Computed values

amorphous InGaZnO4 (cooled at 3 K/ps), In atom (bonded to 6 O; 3.51 Å from the defect) at an O vacancy (charge +2; the missing O was bonded to 1 In, 1 Ga and 2 Zn; nearest metals Zn at 2.2 Å, In at 2.5 Å, Ga at 2.7 Å, Zn at 3.0 Å and In at 3.5 Å)
functional: DFT-r2SCAN
remark: not checked against measurements; a learned potential made the glass; includes a lasting rearrangement of the glass; without the cell's charged background, about 0.2 eV higher per unit of positive charge; with the core hole its sign may differ
initial-state In 1s core-level binding energy shift relative to the In average in the defect-free film: -0.39 eV
In 1s binding energy shift in the initial-state approximation, relative to the same atom without the defect: 0.00 eV